Simulation summary

| compound | symmetry | case | theory | remark | result |
|---|---|---|---|---|---|
| wurtzite Al₀.₈₆B₀.₁₄N(0001) capacitor with W-terminated WN(0001) electrodes under short-circuit boundary conditions | - | 8 cation planes thick, ordered alloy with zigzag chains of the rarer cation, NiAs-type WN strained to fit the film, single domain | RPBE on r2SCAN+rVV10 geometries | the same calculation in HSE06 missed its lab check; the electrode is strained by up to 5.5%; an interface reacted | electron injection barrier at the electrode from which the polarization points away 1.88 eV; electron Schottky barrier height with polarization pointing toward the interface 2.19 eV; p-type Schottky barrier with polarisation pointing away from the interface 2.66 eV; hole barrier Φ_h at the interface with positive bound polarization charge 2.35 eV |
| nickel monosilicide | Pnma, #62 | sulfur atoms randomly occupying silicon lattice sites, concentration 12% on the silicon sublattice, 6.2 per 100 sites overall, frozen ions, orientationally averaged | PBEsol + Kubo-Greenwood | - | ρ_res 71.6 μΩ cm; ratio of residual resistivity ρ_0 to defect content 11 μΩ cm per % of sites |
| product complex of the gas-phase protolysis Ru(dmpd)2 + N2H4 → Ru(NH2NH)(dmpd) + Hdmpd | - | singlet; Hdmpd: 2,4-dimethyl-1,3-pentadiene, dmpd: 2,4-dimethylpentadienyl | PBE0-D3(BJ)//ωB97X-D3(BJ) | not checked against measurements | enthalpy relative to the separated reactants at 298 K 56.8 kJ mol⁻¹ |
| dititanium nitride | P4₂/mnm, #136 | Cd_{Ti}, chemical potentials bounded by the elemental phases or spontaneous vacancy formation, competing compounds not considered | RPBE on r2SCAN geometries | not checked against measurements | Cd impurity formation energy in the Ti-rich limit, referenced to bulk Cd 4.02 eV; Cd impurity formation energy in the N-rich limit, referenced to bulk Cd 2.24 eV |
| amorphous AlOF | - | ligand transfer F* + SiHCl(CH3)2 → Cl* + SiHF(CH3)2, which hands Cl to a top Al atom (originally bonded to 4 F and 2 O), 1.39 nm² cell | rev-vdW-DF2//r2SCAN+rVV10 | not checked against measurements; one site of one small amorphous model; the starting site has a lower form | energy of the most stable bound state found, relative to the separated reactants -1.34 eV; reaction energy from the most stable bound state found to the separated products 1.31 eV |
| the reaction Mo(NH2)I4* → MoI4* + NH2* on Mo/N-terminated β-Mo2N(001) | - | - | harmonic transition-state theory on optB88-vdW//rev-vdW-DF2 | the same calculation in rev-vdW-DF2 missed its lab check on barriers; close to its periodic image, so may depend on the cell's size; only an estimate, as no saddle converged; a reactant or product has no intact minimum; further bonds break past the saddle | log10 k_f(200 °C) in s⁻¹ 5.9; log10 k_f(300 °C) in s⁻¹ 7.2; log10 k_f(400 °C) in s⁻¹ 8.2 |
| amorphous form of Ga₂O₃ | - | 108 O atoms, quenched sample no. 5, free of defects | r²SCAN | such values missed their lab check; a learned potential made the glass | mean absolute ¹⁷O quadrupolar coupling constant C_Q over all sites 5.17 MHz; magnitude of the ¹⁷O quadrupole coupling constant C_Q averaged over the 6 atoms with 2 metal nearest neighbors 5.40 MHz; magnitude of the ¹⁷O quadrupole coupling constant C_Q averaged over the 94 atoms with 3 metal nearest neighbors 5.37 MHz; magnitude of the ¹⁷O quadrupole coupling constant C_Q averaged over the 8 atoms with 4 metal nearest neighbors 2.66 MHz |
| ordered Ga₀.₁₂₅Al₀.₈₇₅N | Cm, #8 | K_{Ga}, ordered alloy | HSE | the host's gap may be too narrow | double donor level (2+/+) above E_v 0.51 eV; double donor level (2+/+) below E_c 4.72 eV; donor level (+/0) above E_v 1.16 eV; donor level (+/0) below E_c 4.07 eV; acceptor level (0/-) above E_v 1.66 eV; acceptor level (0/-) below E_c 3.57 eV |